We ran Boltzmann equation in r2SCAN+rVV10 on orthorhombic Hg2ZnSe2S (No. 36) and found that its fractional contribution of intermode tunnelling to κ_ph at room temperature from the phonon Boltzmann equation in r2SCAN is 20.12 %, its ratio of κ_L in the most conductive direction to that in the least conductive at room temperature (Boltzmann transport, r²SCAN) is 1.45, its 300 K lattice thermal conductivity (LTC) in the lowest-κ direction from r2SCAN Boltzmann transport calculations is 0.40 W/mK, its average relative linewidth ⟨Γ/ω⟩ at room temperature from the r2SCAN phonon Boltzmann equation is 6.66 % and its r2SCAN BTE lattice thermal conductivity at room temperature, averaged over x, y and z is 0.47 W/mK.
We ran Boltzmann equation in r2SCAN on tetragonal SiS2 (I-42d) and found that its fractional contribution of intermode tunnelling to κ_ph at room temperature from the phonon Boltzmann equation in r2SCAN is 0.86 %, its ratio of κ_L in the most conductive direction to that in the least conductive at room temperature (Boltzmann transport, r²SCAN) is 1.22, its 300 K lattice thermal conductivity (LTC) in the lowest-κ direction from r2SCAN Boltzmann transport calculations is 13.50 W/mK, its average relative linewidth ⟨Γ/ω⟩ at room temperature from the r2SCAN phonon Boltzmann equation is 0.54 % and its r2SCAN BTE lattice thermal conductivity at room temperature, averaged over x, y and z is 14.51 W/mK.
When tetragonal MgCdS2 (No. 115) is calculated with Boltzmann equation in r2SCAN, the fractional contribution of intermode tunnelling to κ_ph at room temperature from the phonon Boltzmann equation in r2SCAN is 0.83 %, the ratio of κ_L in the most conductive direction to that in the least conductive at room temperature (Boltzmann transport, r²SCAN) is 1.35, the 300 K lattice thermal conductivity (LTC) in the lowest-κ direction from r2SCAN Boltzmann transport calculations is 9.69 W/mK, the average relative linewidth ⟨Γ/ω⟩ at room temperature from the r2SCAN phonon Boltzmann equation is 1.35 % and the lattice thermal conductivity (κ_xx + κ_yy + κ_zz)/3 at room temperature in r2SCAN is 11.9 W/mK.
We ran Boltzmann equation in r2SCAN on orthorhombic Y3AlO6 (No. 36) and found that its fractional contribution of intermode tunnelling to κ_ph at room temperature from the phonon Boltzmann equation in r2SCAN is 8.48 %, its average relative linewidth ⟨Γ/ω⟩ at room temperature from the r2SCAN phonon Boltzmann equation is 1.81 % and its lattice thermal conductivity (κ_xx + κ_yy + κ_zz)/3 at room temperature in r2SCAN is 5.3 W/mK.
When carlfriesite (CaTe3O8) is calculated with Boltzmann equation in r2SCAN, the fractional contribution of intermode tunnelling to κ_ph at room temperature from the phonon Boltzmann equation in r2SCAN is 9.53 %, the ratio of κ_L in the most conductive direction to that in the least conductive at room temperature (Boltzmann transport, r²SCAN) is 2.16, the 300 K lattice thermal conductivity (LTC) in the lowest-κ direction from r2SCAN Boltzmann transport calculations is 2.69 W/mK, the average relative linewidth ⟨Γ/ω⟩ at room temperature from the r2SCAN phonon Boltzmann equation is 1.75 %, the r2SCAN BTE lattice thermal conductivity at room temperature, averaged over x, y and z is 4.08 W/mK and the r²SCAN κ_l,avg at room temperature and grain size d = 20 nm is 1.95 W/mK.
We ran Boltzmann equation in r2SCAN on triclinic Na3LiWO5 (No. 2) and found that its fractional contribution of intermode tunnelling to κ_ph at room temperature from the phonon Boltzmann equation in r2SCAN is 18.26 %, its lattice thermal conductivity anisotropy κ_max/κ_min at room temperature (r2SCAN) is 1.48, its κ_lat along the lowest-conductivity axis (T = 300 K, r²SCAN) is 2.01 W/mK, its mean relative phonon linewidth at room temperature (r2SCAN) is 3.6 % and its r2SCAN BTE lattice thermal conductivity at room temperature, averaged over x, y and z is 2.54 W/mK.
When rhombohedral Bi4Te3S3 (No. 160) is calculated with Boltzmann equation in r2SCAN+rVV10, the fractional contribution of intermode tunnelling to κ_ph at room temperature from the phonon Boltzmann equation in r2SCAN is 12.00 %, the average relative linewidth ⟨Γ/ω⟩ at room temperature from the r2SCAN phonon Boltzmann equation is 4.30 % and the r2SCAN BTE lattice thermal conductivity at room temperature, averaged over x, y and z is 1.60 W/mK.
We ran Boltzmann equation in r2SCAN+rVV10 on orthorhombic Ba3CeTe7 (No. 44) and found that its fractional contribution of intermode tunnelling to κ_ph at room temperature from the phonon Boltzmann equation in r2SCAN is 21.89 %, its ratio of κ_L in the most conductive direction to that in the least conductive at room temperature (Boltzmann transport, r²SCAN) is 1.44, its 300 K lattice thermal conductivity (LTC) in the lowest-κ direction from r2SCAN Boltzmann transport calculations is 0.51 W/mK, its average relative linewidth ⟨Γ/ω⟩ at room temperature from the r2SCAN phonon Boltzmann equation is 4.06 % and its r2SCAN BTE lattice thermal conductivity at room temperature, averaged over x, y and z is 0.60 W/mK.
We ran Boltzmann equation in r2SCAN+rVV10 on monoclinic Cu2CdSnTe3Se (No. 8) and found that its fractional contribution of intermode tunnelling to κ_ph at room temperature from the phonon Boltzmann equation in r2SCAN is 2.02 %, its lattice thermal conductivity anisotropy κ_max/κ_min at room temperature (dispersion-corrected r2SCAN) is 1.19, its vdW-corrected r2SCAN phonon thermal conductivity κ_ph in the direction of poorest heat conduction at room temperature is 3.89 W/mK, its average frequency-normalised phonon broadening at room temperature from r2SCAN including dispersion interactions is 2.4 % and its r2SCAN BTE lattice thermal conductivity at room temperature, averaged over x, y and z is 4.38 W/mK.
We ran Boltzmann equation in r2SCAN on trigonal GaAlN2 (No. 156) and found that its fractional contribution of intermode tunnelling to κ_ph at room temperature from the phonon Boltzmann equation in r2SCAN is 0.00 %, its ratio of κ_L in the most conductive direction to that in the least conductive at room temperature (Boltzmann transport, r²SCAN) is 1.61, its 300 K lattice thermal conductivity (LTC) in the lowest-κ direction from r2SCAN Boltzmann transport calculations is 132.65 W/mK, its average relative linewidth ⟨Γ/ω⟩ at room temperature from the r2SCAN phonon Boltzmann equation is 0.30 % and its lattice thermal conductivity (κ_xx + κ_yy + κ_zz)/3 at room temperature in r2SCAN is 186.3 W/mK.
We ran Boltzmann equation in r2SCAN+rVV10 on ZnSc2Se4 (Fd-3m) and found that its fractional contribution of intermode tunnelling to κ_ph at room temperature from the phonon Boltzmann equation in r2SCAN is 3.57 %, its ratio of κ_L in the most conductive direction to that in the least conductive at room temperature (Boltzmann transport, r²SCAN) is 1.00, its 300 K lattice thermal conductivity (LTC) in the lowest-κ direction from r2SCAN Boltzmann transport calculations is 6.81 W/mK, its average relative linewidth ⟨Γ/ω⟩ at room temperature from the r2SCAN phonon Boltzmann equation is 1.26 %, its r2SCAN BTE lattice thermal conductivity at room temperature, averaged over x, y and z is 6.81 W/mK and its mean phonon thermal conductivity κ_ph at room temperature and 50 nm grain size calculated using r2SCAN with van der Waals corrections is 2.9 W/mK.
When rhombohedral MgCdTeS (No. 160) is calculated with Boltzmann equation in r2SCAN+rVV10, the fractional contribution of intermode tunnelling to κ_ph at room temperature from the phonon Boltzmann equation in r2SCAN is 1.14 %, the ratio of κ_L in the most conductive direction to that in the least conductive at room temperature (Boltzmann transport, r²SCAN) is 1.50, the 300 K lattice thermal conductivity (LTC) in the lowest-κ direction from r2SCAN Boltzmann transport calculations is 5.22 W/mK, the average relative linewidth ⟨Γ/ω⟩ at room temperature from the r2SCAN phonon Boltzmann equation is 1.35 % and the r2SCAN BTE lattice thermal conductivity at room temperature, averaged over x, y and z is 6.97 W/mK.